Simulation summary

BiGeS7Sb3 (P3m1); r²SCAN+rVV10 (remark: doubtful); hole mass (harmonic mean over directions) 0.703 m_e
CdS (P63mc), +1.5% biaxial strain in the (10-10) plane; PBEsol; hole mass (harmonic mean over directions) 0.287 m_e; energy relative to the unstrained cell 2.518 meV/atom; mean in-plane stress, positive in tension 1.226 GPa; vs observed: unstrained CdS (wurtzite, zincblende): hole mass 0.8 m_e (300 K)
Sr3CaHF7 (Amm2); revPBE+D3(BJ) (remark: doubtful); hole mass (harmonic mean over directions) 5.646 m_e
Cu7InO4 (C2/m); PBE; hole mass (harmonic mean over directions) 1.495 m_e
CdF2, free-standing 2D crystal, biaxial in-plane strain ε = +3%; PBE (remark: doubtful); hole mass (harmonic mean over directions) 3.013 m_e
ilmenite O3SnZn, +1% equibiaxial strain in (0001); LDA; hole mass (harmonic mean over directions) 2.842 m_e
PbS4Sc2 (Pnma), -1.2% equibiaxial strain in (001); PBEsol (remark: doubtful); hole mass (harmonic mean over directions) 0.619 m_e
BiCsF6 (R-3); r2SCAN (remark: doubtful); hole mass (harmonic mean over directions) 8.915 m_e